Calculated properties

r2SCAN meta-GGA gives RhPd₃Pt₃ (No. 148) a mean Bader charge on rhodium atoms of 0.24 e, a mean Bader charge on palladium atoms of 0.06 e and a mean Bader charge on platinum atoms of -0.14 e.